Computed values

Compound & Space group & System & Method & Remark & Result \\
\hline
monoclinic zirconia & P2₁/c, #14 & Cl–Ge complex (Cl_{O}–Ge_{Zr}), charge -1, on the O site with 3 Zr at 2.05 to 2.16 Å, atom: Zr with 6 O at 2.07 to 2.22 Å and 1 Cl at 2.40 Å, 2.4 Å from the defect & HSE06 ΔSCF on r2SCAN geometries & such values missed their lab check, which had only other elements & Zr 3d core-level shift (CLS) referenced to the ideal bulk crystal -0.41 eV \\
a-ZrO₂ on a-Al₂O₃ & - & Zr atom (bonded to 6 O at 2.04 to 2.35 Å; 2.3 Å from the defect's centre; 4.2 Å into the amorphous ZrO2 from the interface) at an O vacancy (charge 0; 5.6 Å into the amorphous ZrO2 from the interface) in a stack & PBEsol ΔSCF on HSE06 geometries & atoms' shifts narrowly missed their lab check; one small model of the interface & Zr 3d core-level shift (CLS) referenced to the same atom in the defect-free cell -1.19 eV; Zr 3d binding-energy shift excluding final-state screening, vs. the same atom with no defect -0.36 eV; final-state contribution to the Zr 3d core-level shift relative to the same atom without the defect -0.83 eV \\